(010) ordered Ga0.5Al0.5 surface (space group Cm, No. 8), 4.5 Å thin film | PBEsol | mean NN distance 2.803 angstrom | geometric slab thickness excluding atomic radii 3.074 angstrom | minimum atomic pair distance r_min 2.783 angstrom
(001) ordered PtGe0.5Si0.5 surface (space group P21/c, No. 14), 11.0 Å thin film | PBEsol | mean NN distance 2.410 angstrom | geometric slab thickness excluding atomic radii 9.451 angstrom | minimum atomic pair distance r_min 2.334 angstrom
(11-20) TlGaPAs surface (space group P3m1, No. 156), 8.2 Å thin film | PBEsol | mean NN distance 2.440 angstrom | geometric slab thickness excluding atomic radii 7.170 angstrom | minimum atomic pair distance r_min 2.333 angstrom
(11-20) Mg2PBr surface (space group R3m, No. 160), 8.5 Å thin film | PBE | mean NN distance 2.479 angstrom | geometric slab thickness excluding atomic radii 7.151 angstrom | minimum atomic pair distance r_min 2.370 angstrom
(100) YSc2InN4 surface (space group I4/mmm, No. 139), 11.6 Å thin film | PBEsol | mean NN distance 2.245 angstrom | geometric slab thickness excluding atomic radii 9.449 angstrom | minimum atomic pair distance r_min 2.169 angstrom
(001) β-FeP4 surface, 13.7 Å thin film | PBEsol (remark: doubtful) | mean NN distance 2.182 angstrom | geometric slab thickness excluding atomic radii 11.91 angstrom | minimum atomic pair distance r_min 2.101 angstrom
WMo (space group Imma), (010) surface, 6.7 Å film | PBEsol | mean NN distance 2.658 angstrom | geometric slab thickness excluding atomic radii 4.302 angstrom | minimum atomic pair distance r_min 2.654 angstrom
AgAl (space group P-6m2), (11-20) surface, 4.4 Å film | PBEsol | mean NN distance 2.625 angstrom | geometric slab thickness excluding atomic radii 2.880 angstrom | minimum atomic pair distance r_min 2.620 angstrom
(001) Hg2P3Cl surface (space group C2/c, No. 15), 7.5 Å thin film | PBEsol | mean NN distance 2.371 angstrom | geometric slab thickness excluding atomic radii 7.176 angstrom | minimum atomic pair distance r_min 2.108 angstrom
L10 PdZn (space group P4/mmm), (101) surface, 8.9 Å film | PBE | mean NN distance 2.628 angstrom | geometric slab thickness excluding atomic radii 6.881 angstrom | minimum atomic pair distance r_min 2.595 angstrom
(001) rock-salt KCl surface (space group Fm-3m, No. 225), 15.6 Å thin film | PBEsol | mean NN distance 3.102 angstrom | geometric slab thickness excluding atomic radii 12.49 angstrom | minimum atomic pair distance r_min 3.088 angstrom
(100) FeAs2 surface (space group Pnnm, No. 58), 10.5 Å thin film | PBEsol (remark: doubtful) | mean NN distance 2.291 angstrom | geometric slab thickness excluding atomic radii 9.811 angstrom | minimum atomic pair distance r_min 2.246 angstrom
CsI3 (space group Pnma), (001) surface, 5.0 Å film | r2SCAN | mean NN distance 3.155 angstrom | geometric slab thickness excluding atomic radii 5.030 angstrom | minimum atomic pair distance r_min 2.850 angstrom
(100) wurtzite-derived MgGeN2 surface, 11.0 Å thin film | PBEsol | mean NN distance 1.866 angstrom | geometric slab thickness excluding atomic radii 9.367 angstrom | minimum atomic pair distance r_min 1.755 angstrom
(11-20) CaEu surface (space group P-6m2, No. 187), 7.8 Å thin film | PBE | mean NN distance 3.826 angstrom | geometric slab thickness excluding atomic radii 6.118 angstrom | minimum atomic pair distance r_min 3.766 angstrom
(001) BaSeS3 surface (space group P21/m, No. 11), 6.8 Å thin film | PBEsol | mean NN distance 2.393 angstrom | geometric slab thickness excluding atomic radii 5.058 angstrom | minimum atomic pair distance r_min 2.173 angstrom
NaCrSe2, (11-20) surface slab, thickness: approx. 8 Å, indexing: ordered cell, substitution: Cu for outermost Na | PBE | mean NN distance 2.422 angstrom | thickness t measured between outermost atomic centres 6.176 angstrom | distance from a substituted site to the nearest host atom in the film 2.300 angstrom
InGa2Al2As5 (space group Imm2), (010) surface, 4.0 Å film | LDA | mean NN distance 2.402 angstrom | geometric slab thickness excluding atomic radii 2.919 angstrom | minimum atomic pair distance r_min 2.376 angstrom
(110) zinc-blende InN surface, 10.7 Å thin film | PBE | mean NN distance 2.146 angstrom | geometric slab thickness excluding atomic radii 9.034 angstrom | minimum atomic pair distance r_min 2.086 angstrom
(010) In2GaPSb2 surface (space group Imm2, No. 44), 6.7 Å thin film | PBE | mean NN distance 2.655 angstrom | geometric slab thickness excluding atomic radii 4.890 angstrom | minimum atomic pair distance r_min 2.602 angstrom
(010) ordered Zr0.5Ti0.5Si surface (space group P21/m, No. 11), 7.4 Å thin film | PBE | mean NN distance 2.512 angstrom | geometric slab thickness excluding atomic radii 5.757 angstrom | minimum atomic pair distance r_min 2.387 angstrom
CuI (space group P3m1, No. 156), nanosheet, 4 monolayers | PBE+D3(BJ) | mean NN distance 2.594 angstrom | thickness t measured between outermost atomic centres 25.18 angstrom | average interlayer spacing 7.107 angstrom
(001) CsSi surface (space group Cmcm, No. 63), 11.7 Å thin film | PBEsol | mean NN distance 2.897 angstrom | geometric slab thickness excluding atomic radii 11.82 angstrom | minimum atomic pair distance r_min 2.183 angstrom
(110) zircon LuVO4 surface, 9.9 Å thin film | PBEsol | mean NN distance 1.789 angstrom | geometric slab thickness excluding atomic radii 9.344 angstrom | minimum atomic pair distance r_min 1.698 angstrom